First-principles data

NbMoO4 (Pca21) by r2SCAN+U → volume 12.0 Å³ per atom
GeSb2Se5 (C2/m, monoclinic) by r2SCAN+rVV10 → volume 28.1 Å³ per atom